{"formula": "Sc10Ge3Te3", "sg": "P-62m", "xc": "r2SCAN", "volume [Å^3/atom]": 21.3}
{"formula": "D03 Co3Fe", "case": "(331) surface plane", "xc": "r2SCAN", "surface energy [J m-2]": 2.62}